Computed values

a 4-layer stack of BN in Ab Bc Cb Bc stacking, sites lettered from the bottom, anions in capitals; optB86b-vdW (remark: not checked against measurements; this method probably binds layers somewhat too strongly); interlayer binding energy (per interface) 25.21 meV/Å²
zinc blende gallium arsenide, Cr_i center, charge state +1, 5 unpaired electrons, free-carrier scattering neglected, defect concentration 1 × 10²⁰ cm⁻³; r2SCAN + T-matrix and Boltzmann transport (remark: this method missed its lab check on dopants that give free carriers; the defect's scattering is probably a little low; leaves out scattering by the defect's spin or reorientation); mean phonon-defect scattering rate from the force-constant change alone (0.5 THz) 0.023 ns⁻¹; mean phonon-defect scattering rate from the force-constant change alone (1 THz) 0.46 ns⁻¹; mean phonon-defect scattering rate from the force-constant change alone (1.5 THz) 4.3 ns⁻¹; mean phonon-defect scattering rate from the force-constant change alone (2 THz) 40 ns⁻¹; mean phonon-defect scattering rate from the force-constant change alone (3 THz) 27 ns⁻¹; mean phonon-defect scattering rate from the force-constant change alone (4 THz) 27 ns⁻¹
reaction Ti(N(CH3)2)2Cl2* + H* → Ti(N(CH3)2)Cl2* + HN(CH3)2* on Si/Ti-terminated Ti5Si3(0001); harmonic transition-state theory on RPBE//rev-vdW-DF2 (remark: the program warned about an electronic state; the barrier may be far too high, as the path may not begin at the reactant's lowest pose); log10 of the forward rate constant in s⁻¹ (200 °C, per site at unit coverages) -6.9; log10 of the forward rate constant in s⁻¹ (300 °C, per site at unit coverages) -3.2; log10 of the forward rate constant in s⁻¹ (400 °C, per site at unit coverages) -0.6; log10 of the backward rate constant in s⁻¹ (300 °C, per site at unit coverages) -1.2
Ca-Ti co-doped h-BN-like AlN (8.33% Ca, 8.33% Ti of cation sites), constrained to be planar, film constrained in plane to the (0001) net of the wurtzite phase, equibiaxial strain +1%, alloy modeled by one Al40Ca4Ti4N48 SQS; DFT-LDA (remark: not checked against measurements); lattice constant a 3.194 Å; lattice constant c 4.365 Å
4H-SiC(0001) surface with each topmost Si atom terminated by one OH group, band of the torsion of OH bonded to Si (one mode per cell) at the reacting site after the step O-H* + Hf(NMe2)4 → O-Hf(NMe2)3* + HNMe2, A_cell = 1.0 nm²; r2SCAN+rVV10 (remark: an idealized termination; the product may have lower forms); harmonic wavenumber 1030 cm-1; harmonic wavenumber with D in place of H 733 cm-1
TiN(111), with a full layer of NH in the places of the next N, C atom (bonded to 3 H and Al; one of 3 alike) of intact adsorbed AlMe3, coverage 1.08 per nm²; PBEsol ΔSCF on r2SCAN+rVV10 geometries (remark: not checked against measurements; an idealized termination; the hole is probably overscreened in this small cell); core-level C 1s binding-energy shift (relative to C bonded to 3 H and Al in gaseous AlMe3, after adding the adsorbate-free surface's work function) -3.25 eV
a single Ti adatom at a close-packed step of Rh(100); transition-state theory on RPBE with PBEsol's prefactor (remark: the same calculation in r2SCAN+rVV10 missed its lab check on barriers); rate per path of hopping on the terrace (25 °C) 4.3 s⁻¹; rate per path of hopping on the terrace (100 °C) 1000 s⁻¹; rate per path of hopping on the terrace (250 °C) 500000 s⁻¹; rate per path of hopping on the terrace (400 °C) 1.6e+07 s⁻¹
Si dangling bond (three C back-bonds) near the nitrided SiO2/4H-SiC(0001) and (000-1) interfaces, 0.7 Å into the 4H-SiC from interface 1, the Si face, (0001), of 4H-SiC against nitrided SiO2, total charge 0, reaction: Si• + H2S → Si-SH + H; r2SCAN+rVV10 (remark: one path at one site in one model; the bonds that change differ from those named; not checked against measurements); energy of the initial state relative to the neutral dangling bond alone and H2S in the gas 0.24 eV
first saddle point along the reaction coordinate for Ga–N cleavage by H2PO4⁻ in water (GaN modeled as a Ga(OH)2(H2O)-NHGa(OH)2(H2O) cluster), 3 further explicit waters, etchant at 1 mol/L, a path on which the metal first binds the new group; at this point: Ga-O forms; ωB97M-V/SMD//B3LYP-D4; Ga-O Wiberg bond order (forming bond) 0.20
bare tetragonal SrTiO3(001), TiO2-ended, ordered monolayer of the amine C18H39N (R-NH2 → RNH2*, R = octadecyl), surface density 3.3 molecules per nm², 1 in each cell; BEEF-vdW on rev-vdW-DF2 geometries (remark: not checked against measurements); reaction energy per molecule (from the uncoated surface and the gas, negative if favourable) -2.12 eV
a-In–Ga–Zn–O with cation ratio In:Ga:Zn = 2:3:1, In atom (with a share of the trapped electrons; neighbours O at 2.12, 2.25, 2.26 and 2.37 Å; nearest metal Ga at 2.51 Å; 3.59 Å from the defect) at interstitial H (charge -1; as a hydroxyl; nearest metals Zn at 2.3 Å, Zn at 2.4 Å, In at 2.6 Å, Ga at 2.6 Å and Ga at 2.7 Å); HSE06 ΔSCF on r2SCAN geometries (remark: not checked against measurements; a learned potential made the glass; metals trap two of the electrons, and in HSE06 such forms are almost never as stable as charge +1; includes a lasting rearrangement of the glass; without the cell's charged background, about 0.2 eV higher per unit of positive charge); core-level In 3d binding-energy shift (relative to its element's mean in the defect-free film) -0.39 eV
alpha-germanium, Si_Ge–S_Ge center, at the measured lattice, charge +1, spin 1/2, about Cs symmetry, nucleus: Si with 1 S at 2.26 Å and 3 Ge at 2.39 to 2.43 Å, part of the defect, 4.2 Å from the atom with the most spin; HSE06 hybrid DFT; net spin on the atom (in its Voronoi cell) 0.013 electrons; net p spin on the atom (in its PAW sphere) 0.003 electrons; net d spin on the atom (in its PAW sphere) 0.001 electrons
aqueous-phase complex formation equilibrium [Ce(H2O)8]³⁺ + C7H5O2⁻ ⇄ [Ce(C7H5O2)(H2O)7]²⁺ + H2O, ligand, in any protonation state: benzoate; ωB97M-V/SMD//B3LYP-D4 with no outer waters (remark: this method missed its lab check; the method's mean absolute error on like measurements is 9.3 log units); log10 of the binding constant at 25 °C 6.8; standard Gibbs energy of reaction at 25 °C -39.0 kJ/mol
a-InZnO (In:Zn = 5:1), O atom (bonded to 3 In; 3.89 Å from the defect) at an O vacancy holding two H (charge 0; as two H on metals; the missing O was bonded to 3 In; nearest metals In at 2.0 Å, In at 2.3 Å, In at 2.5 Å, Zn at 2.9 Å and In at 3.4 Å); r2SCAN meta-GGA (remark: such values missed their lab check; a learned potential made the glass); quadrupole coupling C_Q of ¹⁷O 5.33 MHz; field-gradient asymmetry η 0.24
amorphous In-Ga-Zn oxide (In:Ga:Zn = 4:2:3), hydroxyl's O at interstitial H (charge -1; with two electrons trapped on metals); HSE06 ΔSCF on r2SCAN geometries (remark: a learned potential made the glass; without the cell's charged background, about 0.2 eV higher per unit of positive charge; most sites may ionize in a larger cell; some sites include a lasting rearrangement of the glass; most sites are probably less stable than at charge +1); core-level O 1s binding-energy shift (relative to its element's mean in the defect-free film, mean over 24 sites) 1.12 eV; core-level O 1s binding-energy shift (relative to its element's mean in the defect-free film, lowest of 24 sites) 0.51 eV; core-level O 1s binding-energy shift (relative to its element's mean in the defect-free film, highest of 24 sites) 2.09 eV; core-level O 1s binding-energy shift (relative to its element's mean in the defect-free film, mean over the 6 sites where it's bonded to 2 In and 1 Zn) 1.17 eV
the third transition state in the aqueous cleavage of the Si-Si bond of Si(SiH3)(OH)2-SiH3 (a cluster model of silicon) by HF2⁻, 2 further explicit waters, etchant at 1 mol/L, associative path; at this point: 3 H transfers; B3LYP-D4/C-PCM; Si-Si distance (bond to the leaving group) 4.114 Å; magnitude of the imaginary frequency 686 cm-1